Simulation summary

CsMnBr3 (P63/mmc) / SevenNet-l3i5 (machine-learned potential) (remark: not the ground state) / C$_{44}$: 1.48 GPa / ν$_{VRH}$: 0.348; vs observed: C44 2.9 GPa (single crystal, 298 K, ultrasonic phase comparison)
NiPdCo$_{2}$ (No. 156) / r2SCAN / near-E$_{F}$ spin polarization: -64.80 % / largest atomic spin magnetic moment: 2.063 μB
AlCuIr (No. 107) / PBEsol / electronic density of states near the Fermi level (within about 0.4 eV): 0.351 states/eV per atom
Ga$_{5}$ZnAg$_{6}$ (No. 12), neutral $\mathrm{Ag_{Ga}}$ center (next to 6 Ag and 6 Ga), calculated in a cell of 36 atoms / r2SCAN / electronic density of states near the Fermi level (within about 0.4 eV): 0.299 states/eV per atom
MnRb$_{3}$H$_{5}$ (No. 140), neutral $\mathrm{V_{Mn}}$ center, calculated in a cell of 36 atoms / DD-RSH-CAM (remark: not the ground state) / net spin magnetization integrated over the cell: 13 μB / largest atomic spin magnetic moment: 4.604 μB
(11-20)-oriented AuSrAs surface (No. 194), film 6.7 angstroms in thickness / TM (remark: doubtful) / E$_{vac}$ − E$_{F}$: 4.0 eV
Zn$_{2}$HgCdS$_{4}$ (No. 111), $\mathrm{Ag_{Zn}}$ center, site fraction 1/8 / r2SCAN / substitution energy E$_{sub}$: 2.4 eV
GeSi4 (I-4m2), As substituting for Si (site 4 of 5), 6.25% As / HSE06 / calculated largest eigenvalue gap in the neighborhood of the Fermi level: 0.766 eV / calculated HOMO-LUMO gap: 0.000 eV; vs observed: Si0.8Ge0.2 (alloy, amorphous): optical gap 1.62 eV (film, hydrogenated (a-Si1-xGex:H), glow discharge)
AlRu$_{2}$LaO$_{6}$ (No. 31) / N12 / electronic density of states near the Fermi level (within about 0.4 eV): 0.638 states/eV per atom
Ti$_{2}$Si$_{2}$MoC$_{5}$ (No. 160) / HSE06 / electronic density of states near the Fermi level (within about 0.4 eV): 0.244 states/eV per atom
Hg$_{3}$Cs$_{2}$I$_{8}$ (No. 1), $\mathrm{Sr_{Cs}}$ center, site fraction 1/4 / r2SCAN / mean dopant-site bond length (CN = 8): 3.579 Å / lattice volume change on a per-atom basis: -1.317 %
LuY$_{3}$S$_{4}$Te$_{2}$ (No. 5) / PBEsol (remark: doubtful: it relaxed to a cell whose proportions differ from the given one's by over 8%) / polycrystalline transverse sound velocity: 2.255 km s⁻¹ / Debye temperature from elastic constants: 244.7 K
Cu$_{2}$Mg$_{5}$Ca (No. 71) / r2SCAN / B$_{0}$: 44 GPa
W$_{3}$NbS$_{6}$Se$_{2}$ (No. 44), $\mathrm{Bi_{Se}}$ center, site fraction 1/4 / r2SCAN+D3(BJ) / substitution energy E$_{sub}$: 2.4 eV
PNF$_{2}$ (No. 36), $\mathrm{Sn_{P}}$ center, site fraction 1/8 / r2SCAN+D3(BJ) / net spin magnetization integrated over the cell: 1 μB / largest atomic spin magnetic moment: 0.551 μB
Ge$_{2}$Si$_{2}$C (No. 8), neutral $\mathrm{V_{Ge}}$ center (next to 1 C), relative to the pure elements, supercell of 50 atoms / mBEEF (remark: doubtful: it includes the strain energy of another functional's geometry) / defect formation enthalpy ΔH$_{f}$: 2.8 eV